DFT results

HSE06 (partly with r2SCAN force constants) + T-matrix and Boltzmann transport predicts that the point defect Nb$_{\mathrm{C}}$ in zinc blende silicon carbide (q = +1, Nb relaxed off-site, no electron–phonon scattering, defect density 1e20 cm⁻³, T = 300 K, relaxation time approximation) (remark: the same calculation in r2SCAN missed its lab check on dopants that give free carriers; the defect's scattering is probably a little low; may not be converged in the phonon mesh; from a small supercell, whose images affect the defect strongly) has a phonon frequency f_50 at 50% of the accumulated κ$_{ph}$ of 1.9 THz and a Λ$_{ph}$ at 50% cumulative κ$_{ph}$ of 3200 nm.
PBEsol (partly with r2SCAN force constants) + T-matrix and Boltzmann transport predicts that the point defect B$_{\mathrm{i}}$ in cubic carbon (C) (Fd-3m, cubic) (defects of charge -1 at 1×10²⁰ cm⁻³, 300 K, single-mode relaxation time approximation, no scattering by free electrons or holes) (remark: the same calculation in r2SCAN missed its lab check on dopants that give free carriers; from a small supercell, whose images affect the defect strongly) has a phonon frequency f_50 at 50% of the accumulated κ$_{ph}$ of 5.8 THz and a Λ$_{ph}$ at 50% cumulative κ$_{ph}$ of 1800 nm.
PBEsol (partly with r2SCAN force constants) + T-matrix and Boltzmann transport predicts that the point defect Y$_{\mathrm{Ga}}$ in zinc blende gallium phosphide (F-43m, cubic) (1e20 neutral defects per cm³ at 300 K, in the relaxation time approximation) (remark: the same calculation in r2SCAN missed its lab check; from a small supercell, whose images affect the defect strongly) has a phonon frequency f_50 at 50% of the accumulated κ$_{ph}$ of 1.5 THz and a Λ$_{ph}$ at 50% cumulative κ$_{ph}$ of 170 nm.
HSE06 (partly with r2SCAN force constants) + T-matrix and Boltzmann transport gives As on Al's site in alpha-Al2O3 (R-3c) (charge +2, no free-carrier scattering, 1e20 defects/cm³, 300 K, relaxation-time approximation) (remark: the same calculation in r2SCAN missed its lab check on dopants that give free carriers; the defect's scattering is probably a little low) a phonon frequency f_50 at 50% of the accumulated κ$_{ph}$ of 4.2 THz and a Λ$_{ph}$ at 50% cumulative κ$_{ph}$ of 56 nm.
HSE06 (partly with r2SCAN force constants) + T-matrix and Boltzmann transport gives the point defect Fe$_{\mathrm{In}}$ in cubic indium(III) oxide (S6-symmetric In site, charge +2, 3 unpaired electrons, no free-carrier scattering, 1e20 defects/cm³, 300 K, relaxation-time approximation) (remark: the same calculation in r2SCAN missed its lab check on dopants that give free carriers; the defect's scattering is probably a little low; leaves out scattering by the defect's spin or reorientation; the change in the bonds probably reaches beyond the atoms calculated) a phonon frequency f_50 at 50% of the accumulated κ$_{ph}$ of 1.4 THz and a Λ$_{ph}$ at 50% cumulative κ$_{ph}$ of 120 nm.
r2SCAN + T-matrix and Boltzmann transport predicts that the point defect Mg$_{\mathrm{In}}$ in rhombohedral indium gallium zinc oxide (ZnInGaO$_{4}$) (R3m, rhombohedral) (ordered structure, +1 charge state, defect concentration 1×10²⁰ cm⁻³, 300 K, RTA, electron-phonon scattering neglected) (remark: this method missed its lab check on dopants that give free carriers; the defect's scattering is probably a little low; the real, disordered material conducts heat much less well) has a phonon frequency f_50 at 50% of the accumulated κ$_{ph}$ of 1.3 THz and a Λ$_{ph}$ at 50% cumulative κ$_{ph}$ of 230 nm.
PBEsol (partly with r2SCAN force constants) + T-matrix and Boltzmann transport predicts that the point defect F$_{\mathrm{P}}$ in zinc blende boron phosphide (F-43m, cubic) (charge state 0, optimized geometry with off-center F, 1E20 defects/cc, 300 K, BTE-RTA) (remark: the same calculation in r2SCAN missed its lab check; from a small supercell, whose images affect the defect strongly) has a phonon frequency f_50 at 50% of the accumulated κ$_{ph}$ of 2.6 THz and a Λ$_{ph}$ at 50% cumulative κ$_{ph}$ of 870 nm.
r2SCAN + T-matrix and Boltzmann transport gives interstitial Fe in BN (F-43m) (charge +2, no free-carrier scattering, 1e20 defects/cm³, 300 K, relaxation-time approximation) (remark: this method missed its lab check on dopants that give free carriers; the defect's scattering is probably a little low; rough, as a distortion around the defect is nearly unstable) a phonon frequency f_50 at 50% of the accumulated κ$_{ph}$ of 10 THz and a Λ$_{ph}$ at 50% cumulative κ$_{ph}$ of 50 nm.
r2SCAN + Boltzmann transport (3- and 4-phonon and isotope scattering) predicts that ZB gallium arsenide (at 300 K within the relaxation time approximation) has a phonon frequency f_10 at 10% of the accumulated κ$_{ph}$ of 0.55 THz, a phonon frequency f_50 at 50% of the accumulated κ$_{ph}$ of 1.8 THz and a phonon frequency f_90 at 90% of the accumulated κ$_{ph}$ of 3.9 THz.
PBEsol (partly with r2SCAN force constants) + T-matrix and Boltzmann transport gives the point defect C$_{\mathrm{B}}$ in cubic boron arsenide (charge state q = 0, spin S = 1/2, defect density 1×10²⁰ cm⁻³, relaxation time approximation at 300 K) (remark: the same calculation in r2SCAN missed its lab check; leaves out scattering by the defect's spin or reorientation; rough, as its electronic state depends on the k-points; sensitive to a small gap between the defect's levels) a phonon frequency f_50 at 50% of the accumulated κ$_{ph}$ of 4.0 THz and a Λ$_{ph}$ at 50% cumulative κ$_{ph}$ of 230 nm.
PBEsol (partly with r2SCAN force constants) + T-matrix and Boltzmann transport predicts that the point defect N$_{\mathrm{P}}$ in zinc blende indium phosphide (1e20 neutral defects per cm³ at 300 K, in the relaxation time approximation) (remark: the same calculation in r2SCAN missed its lab check) has a phonon frequency f_50 at 50% of the accumulated κ$_{ph}$ of 1.3 THz and a Λ$_{ph}$ at 50% cumulative κ$_{ph}$ of 560 nm.
HSE06 (partly with r2SCAN force constants) + T-matrix and Boltzmann transport predicts that the point defect As$_{\mathrm{O}}$ in m-hafnia (threefold O site, charge -1, As relaxed off the site, no free-carrier scattering, 1e20 defects/cm³, 300 K, relaxation-time approximation) (remark: the same calculation in r2SCAN missed its lab check on dopants that give free carriers; the defect's scattering is probably a little low; the host's anharmonic force constants fit less well than usual) has a phonon frequency f_50 at 50% of the accumulated κ$_{ph}$ of 2.1 THz and a Λ$_{ph}$ at 50% cumulative κ$_{ph}$ of 30 nm.
r2SCAN + T-matrix and Boltzmann transport predicts that the point defect Ru$_{\mathrm{Ge}}$ in diamond-cubic germanium (1e20 neutral defects per cm³ at 300 K, in the relaxation time approximation) (remark: this method missed its lab check) has a phonon frequency f_50 at 50% of the accumulated κ$_{ph}$ of 1.3 THz and a Λ$_{ph}$ at 50% cumulative κ$_{ph}$ of 480 nm.
HSE06 (partly with r2SCAN force constants) + T-matrix and Boltzmann transport predicts that the point defect Mn$_{\mathrm{Al}}$ in wurtzite aluminum nitride (neutral charge state, spin moment 4 μ$_{B}$, defect density 1×10²⁰ cm⁻³, within the RTA at 300 K) (remark: the same calculation in r2SCAN missed its lab check; leaves out scattering by the defect's spin or reorientation) has a phonon frequency f_50 at 50% of the accumulated κ$_{ph}$ of 3.4 THz and a Λ$_{ph}$ at 50% cumulative κ$_{ph}$ of 270 nm.
PBEsol (partly with r2SCAN force constants) + T-matrix and Boltzmann transport predicts that the point defect Sb$_{\mathrm{Ga}}$ in wurtzite gallium nitride (defects of charge +2 at 1×10²⁰ cm⁻³, 300 K, single-mode relaxation time approximation, no scattering by free electrons or holes) (remark: the same calculation in r2SCAN missed its lab check on dopants that give free carriers; the defect's scattering is probably a little low) has a phonon frequency f_50 at 50% of the accumulated κ$_{ph}$ of 2.2 THz and a Λ$_{ph}$ at 50% cumulative κ$_{ph}$ of 670 nm.
r2SCAN + T-matrix and Boltzmann transport gives the point defect Cu$_{\mathrm{i}}$ in rock salt magnesium oxide (defects of charge +1 at 1×10²⁰ cm⁻³, 300 K, single-mode relaxation time approximation, no scattering by free electrons or holes) (remark: this method missed its lab check on dopants that give free carriers; the defect's scattering is probably a little low; may not be converged in the phonon mesh; rough, as an atom is too loosely held to be harmonic) a phonon frequency f_50 at 50% of the accumulated κ$_{ph}$ of 6.4 THz and a Λ$_{ph}$ at 50% cumulative κ$_{ph}$ of 24 nm.